Computed values

Se-substituted In₂O₃ (Ia-3, 6.25% of the In sublattice, dopant concentration 1.9×10²¹ cm⁻³), r2SCAN cell dimensions of the dopant-free crystal, periodic neutral dopants on 6-coordinate sites with O ligands, local point group 1, spin-orbit effects excluded by LAK on r2SCAN geometries (remark: not checked against measurements; another form is close in energy, and other methods may prefer it) -> doping-induced shift of the lowest VBM-derived level -0.222 eV, spectral weight carried by the lowest component of the split valence band maximum 12 %, doping-induced shift of the second-lowest sublevel of the split valence band edge 0.016 eV, share of the valence-band-edge spectral weight in the second-lowest split level 46 %
cubic SrTiO₃ (Pm-3m) doped with Sb on 6.25% of the Ti sites (1.0×10²¹ cm⁻³), periodic charge-neutral doping, pristine r2SCAN lattice constants, SOC not included by LAK on r2SCAN geometries (remark: not checked against measurements; forms that distort the whole host were lower) -> doping-induced shift of the lowest VBM-derived level -0.191 eV, spectral weight carried by the lowest component of the split valence band maximum 17 %, doping-induced shift of the second-lowest sublevel of the split valence band edge -0.053 eV, share of the valence-band-edge spectral weight in the second-lowest split level 82 %
2H-MoSe2 (P63/mmc) with Hf on 4.17% of the Mo sites (6.7×10²⁰ cm⁻³), bulk layered crystal, periodic array of neutral dopants, at the undoped r2SCAN+rVV10 lattice, no spin-orbit coupling by LAK on r2SCAN+rVV10 geometries (remark: not checked against measurements; its carriers are neither clearly free nor bound) -> doping-induced shift of the lowest VBM-derived level -0.530 eV, spectral weight carried by the lowest component of the split valence band maximum 11 %, doping-induced shift of the second-lowest sublevel of the split valence band edge 0.116 eV, share of the valence-band-edge spectral weight in the second-lowest split level 86 %
thallium-doped SiGe (F-43m) with a dopant concentration of 3.7×10²⁰ atoms/cm³ (1.56% of the silicon replaced), neutral dopants arranged periodically in an ordered alloy, fixed undoped r2SCAN cell, without spin-orbit interaction by DFT-r2SCAN (remark: not checked against measurements) -> doping-induced shift of the lowest VBM-derived level -0.401 eV, spectral weight carried by the lowest component of the split valence band maximum 19 %, doping-induced shift of the second-lowest sublevel of the split valence band edge 0.147 eV, share of the valence-band-edge spectral weight in the second-lowest split level 80 %
hexagonal AlN (P63mc) with Bi substituting for 2.78% of the N atoms (1.3×10²¹ cm⁻³), periodic charge-neutral doping, pristine r2SCAN lattice constants, SOC not included by LAK on r2SCAN geometries (remark: not checked against measurements) -> doping-induced shift of the lowest VBM-derived level -0.157 eV, spectral weight carried by the lowest component of the split valence band maximum 86 %, doping-induced shift of the second-lowest sublevel of the split valence band edge 1.690 eV, share of the valence-band-edge spectral weight in the second-lowest split level 8 %
cubic SrTiO3 (Pm-3m) with W on 3.7% of the Ti sites (6.2×10²⁰ cm⁻³), periodic array of neutral dopants, at the undoped r2SCAN lattice, no spin-orbit coupling by LAK on r2SCAN geometries (remark: not checked against measurements) -> doping-induced shift of the lowest VBM-derived level -0.206 eV, spectral weight carried by the lowest component of the split valence band maximum 15 %, doping-induced shift of the second-lowest sublevel of the split valence band edge -0.049 eV, share of the valence-band-edge spectral weight in the second-lowest split level 84 %
GaN:As (P6₃mc) with [As] = 6.1×10²⁰ cm⁻³ (1.39% of N sites), periodic charge-neutral doping, pristine r2SCAN lattice constants, SOC not included by LAK on r2SCAN geometries (remark: not checked against measurements) -> doping-induced shift of the lowest VBM-derived level -0.115 eV, spectral weight carried by the lowest component of the split valence band maximum 53 %, doping-induced shift of the second-lowest sublevel of the split valence band edge 0.279 eV, share of the valence-band-edge spectral weight in the second-lowest split level 40 %
F-doped In₂O₃ (Ia-3, 4.8×10²⁰ cm⁻³, 1.04% of O sites substituted), periodic charge-neutral doping, pristine r2SCAN lattice constants, SOC not included by DFT-r2SCAN (remark: not checked against measurements) -> doping-induced shift of the lowest VBM-derived level -0.143 eV, spectral weight carried by the lowest component of the split valence band maximum 7 %, doping-induced shift of the second-lowest sublevel of the split valence band edge -0.005 eV, share of the valence-band-edge spectral weight in the second-lowest split level 91 %
cubic BN (F-43m) doped with C on 1.56% of the B sites (1.3×10²¹ cm⁻³), neutral dopants in a periodic supercell, lattice constants fixed at the undoped r2SCAN values, 3m site symmetry, without SOC by TASK on r2SCAN geometries (remark: not checked against measurements) -> shift of the lowest minority-spin VBM-derived level upon doping -0.439 eV, lowest Ev sublevel spectral weight (minority spin) 13 %, shift due to doping of the second-lowest minority-spin level arising from the splitting of the valence band maximum (VBM) -0.025 eV, VBM spectral weight in the second lowest of its split levels (minority spin) 66 %, doping-induced energy shift of the third-lowest VBM-derived level, minority spin 0.392 eV, spectral weight of the third-lowest level into which the valence band edge splits, minority spin 20 %
BAs (F-43m) with 3.12% of the B atoms replaced by Cd (1.1×10²¹ cm⁻³), periodic charge-neutral doping, pristine r2SCAN lattice constants, SOC not included by HSE06 on r2SCAN geometries (remark: not checked against measurements; its carriers are neither clearly free nor bound; the valence band edge is ill-defined) -> doping-induced shift of the lowest VBM-derived level -0.844 eV, spectral weight carried by the lowest component of the split valence band maximum 26 %, doping-induced shift of the second-lowest sublevel of the split valence band edge 0.397 eV, share of the valence-band-edge spectral weight in the second-lowest split level 70 %
Zn₂SnO₄ (P₄₁₂₂) with 6.25% Zr substitution for Zn (1.5×10²¹ cm⁻³), r2SCAN cell dimensions of the dopant-free crystal, periodic neutral dopants on 6-coordinate sites with O ligands, local point group 2, spin-orbit effects excluded by DFT-r2SCAN (remark: not checked against measurements; another form is close in energy, and other methods may prefer it) -> doping-induced shift of the lowest VBM-derived level -0.436 eV, spectral weight carried by the lowest component of the split valence band maximum 10 %, doping-induced shift of the second-lowest sublevel of the split valence band edge -0.101 eV, share of the valence-band-edge spectral weight in the second-lowest split level 42 %, ΔE on doping of the third-lowest level into which the VB edge splits 0.044 eV, spectral weight of level 3 (third-lowest in energy) of the split valence band edge 27 %
3C-SiC (F-43m) with Pb on 1.56% of the C sites (7.6×10²⁰ cm⁻³), periodic array of neutral dopants, at the undoped r2SCAN lattice, no spin-orbit coupling by LAK on r2SCAN geometries (remark: not checked against measurements) -> doping-induced shift of the lowest VBM-derived level -0.128 eV, spectral weight carried by the lowest component of the split valence band maximum 85 %, doping-induced shift of the second-lowest sublevel of the split valence band edge 1.298 eV, share of the valence-band-edge spectral weight in the second-lowest split level 11 %
MgZnO₂ (Pmc2₁) with 3.12% Ga on the Mg site, 6.6×10²⁰ Ga atoms/cm³, neutral dopants arranged periodically in an ordered alloy, fixed undoped r2SCAN cell, without spin-orbit interaction by LAK on r2SCAN geometries (remark: not checked against measurements) -> doping-induced shift of the lowest VBM-derived level -0.048 eV, spectral weight carried by the lowest component of the split valence band maximum 27 %, doping-induced shift of the second-lowest sublevel of the split valence band edge 0.009 eV, share of the valence-band-edge spectral weight in the second-lowest split level 66 %
2H-WSe2 (P63/mmc) with C on 2.08% of the Se sites (6.7×10²⁰ cm⁻³), bulk layered crystal, periodic array of neutral dopants, at the undoped r2SCAN+rVV10 lattice, no spin-orbit coupling by r2SCAN on r2SCAN+rVV10 geometries (remark: not checked against measurements; the valence band edge is ill-defined) -> doping-induced shift of the lowest VBM-derived level -0.199 eV, spectral weight carried by the lowest component of the split valence band maximum 71 %, doping-induced shift of the second-lowest sublevel of the split valence band edge 0.566 eV, share of the valence-band-edge spectral weight in the second-lowest split level 24 %
α-Ga2O3 (R-3c) with In on 6.25% of the Ga sites (2.6×10²¹ cm⁻³), periodic array of neutral dopants, at the undoped r2SCAN lattice, no spin-orbit coupling by TASK on r2SCAN geometries (remark: not checked against measurements) -> doping-induced shift of the lowest VBM-derived level -0.197 eV, spectral weight carried by the lowest component of the split valence band maximum 7 %, doping-induced shift of the second-lowest sublevel of the split valence band edge 0.021 eV, share of the valence-band-edge spectral weight in the second-lowest split level 83 %
MgZnO₂ (Pmc2₁) with 3.12% Sb on the Zn site, 6.6×10²⁰ Sb atoms/cm³, ordered alloy host, neutral periodic dopants, undoped r2SCAN lattice kept, Wyckoff site symmetry m, no SOC by LAK on r2SCAN geometries (remark: not checked against measurements; another form is close in energy, and other methods may prefer it) -> doping-induced shift of the lowest VBM-derived level -0.076 eV, spectral weight carried by the lowest component of the split valence band maximum 34 %, doping-induced shift of the second-lowest sublevel of the split valence band edge 0.031 eV, share of the valence-band-edge spectral weight in the second-lowest split level 57 %
Si₃Ge (P-4m2) with a substitutional In concentration of 3.8×10²⁰/cm³ (3.12% of Ge lattice sites), neutral dopants arranged periodically in an ordered alloy, fixed undoped r2SCAN cell, without spin-orbit interaction by LAK on r2SCAN geometries (remark: not checked against measurements) -> doping-induced shift of the lowest VBM-derived level -0.378 eV, spectral weight carried by the lowest component of the split valence band maximum 18 %, doping-induced shift of the second-lowest sublevel of the split valence band edge 0.141 eV, share of the valence-band-edge spectral weight in the second-lowest split level 81 %
Si₃Ge (P-4m2) with a substitutional Mn concentration of 7.5×10²⁰/cm³ (6.25% of Ge lattice sites), neutral dopants arranged periodically in an ordered alloy, fixed undoped r2SCAN cell, without spin-orbit interaction by LAK on r2SCAN geometries (remark: not checked against measurements; the valence band edge is ill-defined) -> ΔE_VBM (doped − undoped, lowest sublevel, maj. spin) -0.379 eV, majority-spin spectral weight of the lowest VBM sublevel 54 %, doping-induced energy shift of the second-lowest VBM sublevel, majority spin 0.733 eV, majority-spin spectral weight of the second-lowest VBM sublevel 43 %
cubic BN (F-43m) with C on 6.25% of the N sites (5.3×10²¹ cm⁻³), periodic array of neutral dopants, at the undoped r2SCAN lattice, no spin-orbit coupling by DFT-r2SCAN (remark: not checked against measurements) -> doping-induced shift of the lowest VBM-derived level -1.237 eV, spectral weight carried by the lowest component of the split valence band maximum 14 %, doping-induced shift of the second-lowest sublevel of the split valence band edge 0.558 eV, share of the valence-band-edge spectral weight in the second-lowest split level 85 %
2H-MoTe2 (P63/mmc) with Ru on 4.17% of the Mo sites (5.4×10²⁰ cm⁻³), bulk layered crystal, periodic array of neutral dopants, at the undoped r2SCAN+rVV10 lattice, site symmetry mm2, no spin-orbit coupling by r2SCAN on r2SCAN+rVV10 geometries (remark: not checked against measurements; another form is close in energy, and other methods may prefer it) -> doping-induced shift of the lowest VBM-derived level -0.061 eV, spectral weight carried by the lowest component of the split valence band maximum 85 %, doping-induced shift of the second-lowest sublevel of the split valence band edge 0.213 eV, share of the valence-band-edge spectral weight in the second-lowest split level 10 %
oxygen-doped AlSb (F-43m) with a dopant concentration of 5.4×10²⁰ atoms/cm³ (3.12% of the antimony replaced), supercell with periodic neutral dopants, lattice constants from r2SCAN+rVV10 for the undoped host, 3m site, no spin-orbit by TASK on r2SCAN geometries (remark: not checked against measurements) -> ΔE_VBM (doped − undoped, lowest sublevel, maj. spin) -0.109 eV, majority-spin spectral weight of the lowest VBM sublevel 20 %, doping-induced energy shift of the second-lowest VBM sublevel, majority spin -0.040 eV, majority-spin spectral weight of the second-lowest VBM sublevel 58 %, majority-spin doping shift of the third-lowest VBM split level 0.261 eV, spectral weight of the third-lowest VBM-derived level (majority spin) 10 %
SiGe (F-43m) with 6.25% of the Ge atoms replaced by O (1.5×10²¹ cm⁻³), ordered alloy, periodic array of neutral dopants, at the undoped r2SCAN lattice, site symmetry mm2, no spin-orbit coupling by HSE06 on r2SCAN geometries (remark: not checked against measurements; the host is distorted throughout the cell; the valence band edge is ill-defined) -> doping-induced shift of the lowest VBM-derived level -0.388 eV, spectral weight carried by the lowest component of the split valence band maximum 40 %, doping-induced shift of the second-lowest sublevel of the split valence band edge 0.151 eV, share of the valence-band-edge spectral weight in the second-lowest split level 28 %, ΔE on doping of the third-lowest level into which the VB edge splits 1.231 eV, spectral weight of level 3 (third-lowest in energy) of the split valence band edge 14 %
GaN:P (P6₃mc) with [P] = 6.1×10²⁰ cm⁻³ (1.39% of N sites), periodic charge-neutral doping, pristine r2SCAN lattice constants, SOC not included by LAK on r2SCAN geometries (remark: not checked against measurements) -> doping-induced shift of the lowest VBM-derived level -0.152 eV, spectral weight carried by the lowest component of the split valence band maximum 28 %, doping-induced shift of the second-lowest sublevel of the split valence band edge 0.134 eV, share of the valence-band-edge spectral weight in the second-lowest split level 66 %